gas-phase reaction Al(CH3CH(CH2)CH3)2Cl → Al(CH3CH(CH2)CH3)(CH3)Cl + CH3CHCH2
functional: r²SCAN+rVV10//PBE0-D3(BJ)
remark: not checked against measurements
ΔH_rxn at 298 K: 81.7 kJ mol⁻¹

the reaction Ta(Cp)* → Ta* + (Cp)* on Si-terminated TaSi2(10-12)
functional: harmonic transition-state theory on r²SCAN+rVV10//rev-vdW-DF2
remark: the same calculation in rev-vdW-DF2 missed its lab check on barriers; the saddle has no imaginary mode on a rigid slab; DFT didn't follow the whole path
log10(k_f/s⁻¹) at 200 °C: -14.9
log10(k_f/s⁻¹) at 300 °C: -10.0
log10(k_f/s⁻¹) at 400 °C: -6.5

CoSi in P213, free-standing 0.98 nm diameter [111] nanowire, 54 atoms per repeat, as Co27Si27
functional: PBEsol on rescaled r²SCAN geometries
remark: partly reconstructed from the ideal cut
largest local magnetic moment on any atom: 1.13 μ_B
minimum local magnetic moment (negative if antiparallel to the largest): -0.03 μ_B
net magnetic moment per 54-atom cell (sum of atomic moments): 8.48 μ_B

ZB InP, Au substitutional on In, N_defect = 1e20 cm^-3, charge state -2, free-carrier scattering omitted
functional: HSE06 (partly with r²SCAN force constants) + T-matrix and Boltzmann transport
remark: the same calculation in r2SCAN missed its lab check on dopants that give free carriers; the defect's scattering is probably a little low
κ_ph at T = 200 K: 32.7 W/m·K
κ_ph at T = 400 K: 19.3 W/m·K
κ_ph at T = 600 K: 13.7 W/m·K

gas-phase silyl group transfer between AlF3 and SiH4 producing Al(SiH3)F2 and HF
functional: ωB97M-V//ωB97X-D3(BJ)
remark: not checked against measurements; the saddle lies below the separated products
activation enthalpy ΔH‡ at 298 K for the singlet pathway from isolated reactants: 160.0 kJ mol⁻¹

clean m-HfO2(-111), surface O atom (bonded to H and 2 Hf; 0.1 Å above the adsorbate-free surface's top heavy atom) beside reacted HCOOH (split into CHO2 (on Hf) and H (on O)), adsorbed at an areal density of 0.76/nm²
functional: r²SCAN ΔSCF on r²SCAN+rVV10 geometries
remark: its lab check passed, but had no case like this; other products may be lower
O 1s BE (vs. E_vac of the adsorbate-free surface, one-point calibration to experiment): 537.10 eV
O 1s BE shift from the substrate signal: 1.61 eV
initial-state part of BE(O 1s) − BE(substrate O 1s): 0.48 eV
screening component of the substrate-referenced oxygen 1s binding-energy shift: 1.13 eV

amorphous SiO2 with 4.1 OH per nm², HfCl4 adsorbed on a full inhibitor layer of pivalic acid (bound by tBuCOOH + OH* → C5H9O2* + H2O; 2.8 per nm²), 1.45 nm² cell
functional: transition-state theory on optB88-vdW//r²SCAN+rVV10
remark: not checked against measurements; one patch of a glass that a learned potential made; the slab has a lower form; with estimated vibrations
molecular desorption activation energy from the local Arrhenius slope at 250 °C: 1.17 eV
log10[k_des,mol (s⁻¹)] at 150 °C: 3.9
log10[k_des,mol (s⁻¹)] at 250 °C: 6.6
log10[k_des,mol (s⁻¹)] at 350 °C: 8.4

clean CoSi2(111) surface with Si–Co–Si trilayer termination, F atom (bonded to Si of the surface; one of 2 alike) of reacted MoF6 (split into F4Mo (on Co and Si) and 2 × F (on Si)), adsorbed at an areal density of 0.91/nm²
functional: RPBE ΔSCF on r²SCAN+rVV10 geometries
remark: not checked against measurements; other products may be lower
chemical shift of the fluorine 1s binding energy relative to fluorine bonded to molybdenum in MoF6 vapour, corrected by adding the work function of the adsorbate-free surface: -3.15 eV

the gas-phase ion-pair formation e⁻ + Ir(MeCp)(CO) → Ir(MeCp)⁻ + CO⁺ + e⁻
functional: r²SCAN-D4//ωB97X-D3(BJ)
remark: not checked against measurements; a ground state's spin is unsure
thermodynamic threshold energy at 0 K: 16.02 eV

rutile-type IrO2, r2SCAN lattice parameters and atomic positions
functional: r²SCAN+SOC
areal ballistic conductance for transport normal to the (001) plane: 0.438 ×10¹⁵ S/m²
areal ballistic conductance for transport normal to the (100) plane: 0.544 ×10¹⁵ S/m²
areal ballistic conductance for transport normal to the (110) plane: 0.540 ×10¹⁵ S/m²
areal ballistic conductance for transport normal to the (101) plane: 0.485 ×10¹⁵ S/m²
areal ballistic conductance for transport normal to the (111) plane: 0.512 ×10¹⁵ S/m²

La on Al's site in a stack of amorphous Al2O3 between TiN(001) electrodes, 3.0 Å from the electrode's outer plane at interface 1, at a site bonded to 4 O, 8.6×10¹³ per cm²
functional: PBEsol
remark: one site in one model; includes a wider rearrangement of the stack; not checked against measurements
formation energy at the electrode's Fermi level (against double hcp La and fcc Al): -0.70 eV

rutile TiO2 in P4_2/mnm, Fe substitutional on Ti, charge 0, spin 2, about D2h symmetry, nucleus: Ti with 6 O at 1.93 to 1.99 Å, 2.9 Å from the atom with the most spin, mean of 2 alike
functional: r²SCAN on HSE06 geometries
atomic spin population (Voronoi partitioning): 0.015 electrons

regular Si-Si bond with added H near the SiO2/Si(001) interface (model 2), distance from interface 1 into the Si: 1.9 Å
functional: HISS
remark: one site in one model; shallow levels aren't counted; the passivant doesn't stay bonded at the defect; the defect moves or rebonds away from this site; includes a wider rearrangement of the stack
most stable defect charge state with the Fermi energy at the top of the silicon valence band: 1 e
q(E_F = E_C), Si: -1 e

one gallium atom incorporated in delta-phase Ni2Si at the silicon lattice site 3.1 Å below the (100) surface terminated by nickel, axis convention b < a < c
functional: rev-vdW-DF2
remark: this method missed its lab check on pure metals
energy of the impurity at this site relative to the same kind of site 3.5 Å deep (negative means more stable here): 0.06 eV

Ru(0001), with a quarter layer of O in hcp hollows (2×2), C atom (in C14H17Ru; bonded to 2 H and C, and to 2 Ru of the surface) of the adsorbed product of the step Ru(EtCp)2 → C14H17Ru* + H* (Ru(EtCp)2 dissociates at a C-H bond of an ethyl's CH3), coverage 0.99 per nm²
functional: r²SCAN on r²SCAN+rVV10 geometries
remark: the product may have lower forms
Bader atomic charge q(C) in the electronic ground state: -0.24 e
QTAIM charge of C in the presence of the core hole, including the hole's charge: -1.08 e
Bader electrons gained by the adsorbate upon core-hole creation (overestimates the charge transfer): 0.72

β-Si3N4(0001) with 6.0 NH2 and 6.0 NH per nm², Si atom (in C5H13O2Si; bonded to 2 O and C, and to N of the surface) of the adsorbed product of the step N-H* + Si(nPr)(OMe)3 → N-Si(nPr)(OMe)2* + MeOH, coverage 0.67 per nm²
functional: PBEsol ΔSCF on r²SCAN+rVV10 geometries
remark: its lab check passed, but had no case like this; the product may have lower forms
Si 2p3/2 BE (vs. E_vac of the adsorbate-free surface, one-point calibration to experiment): 105.47 eV
Si 2p3/2 BE shift from the substrate signal: 0.92 eV

bare AlN(10-10), C atom (bonded to 3 H and N; one of 2 alike) of intact adsorbed SiMe3(NMe2), coverage 1.08 per nm²
functional: r²SCAN+rVV10
remark: at best metastable, as a reacted form is lower
carbon–hydrogen bond length: 1.09 Å
carbon–nitrogen bond length: 1.49 Å
vertical position with respect to the top non-H surface atom prior to adsorption: 2.5 Å

isolated Ge⁰–Zr⁰ atom pair, classical trajectories on the repulsive branch of the lowest potential curve found, at the stated c.m. energy
functional: scalar-relativistic PBE0
remark: not checked against measurements
momentum transfer cross-section σ_mt at a collision energy of 100 eV: 4.39 Å²
momentum transfer cross-section σ_mt at a collision energy of 300 eV: 2.69 Å²
momentum transfer cross-section σ_mt at a collision energy of 1000 eV: 1.45 Å²
momentum transfer cross-section σ_mt at a collision energy of 3000 eV: 0.774 Å²

zinc-blende CdS in F-43m, interstitial B, in the growth that favours it most, with chemical potentials relative to the elements of -0.1 eV for B
functional: r²SCAN with HSE06 band edges
remark: a lower state may be missing; an unsure finite-size correction; not checked against measurements
defect formation energy at the valence band maximum (q = +3): -1.12 eV
formation energy (E_F = E_g/2): 2.04 eV

gas-phase reaction Pt(CH3)2(CO)2 → Pt(CH3)(CO)2 + CH3
functional: RPBE//PBE0-D3(BJ)
remark: not checked against measurements
ΔH_rxn at 298 K: 220.0 kJ mol⁻¹

gas-phase dissociation SeCl(OEt) → SeCl + OEt
functional: PBE0-D3(BJ)//ωB97X-D3(BJ)
remark: not checked against measurements; a structure keeps a stray imaginary mode
ΔE_diss(0 K): 2.19 eV

non-crystalline InGaZnO4 formed by cooling at 270 kelvin per picosecond, O atom (bonded to 2 Ga and 2 Zn; to 2 Ga and 1 Zn without the defect; 2.74 Å from the defect) at interstitial H (charge -1; as H on metal; nearest metals Ga at 1.6 Å, Zn at 3.0 Å, In at 3.0 Å, Zn at 3.1 Å and Ga at 3.2 Å)
functional: HSE06 on r²SCAN geometries
remark: such values missed their lab check; a learned potential made the glass; usually not the lowest form at this charge; includes a lasting rearrangement of the glass
¹⁷O quadrupolar coupling constant C_Q: -3.25 MHz

iPrOH adsorbed on hydroxylated rutile SnO2(110), with 4.7 terminal OH and 4.7 bridging OH per nm², adsorbed without dissociation, 0.78/nm²
functional: r²SCAN+rVV10
remark: not checked against measurements; depends on the slab's thickness
E_slab+ads − E_slab − E_ads,free: -0.80 eV

epitaxial Al0.25Ga0.75N on GaN(0001) with no misfit strain relaxation, mean line of the regular N atoms inside the GaN in a stack
functional: r²SCAN ΔSCF on HSE06 geometries
remark: one small model of the interface; the alloy is an ordered stand-in
E_B(N 1s) vs. GaN VBM, calibrated on one measured line: 395.71 eV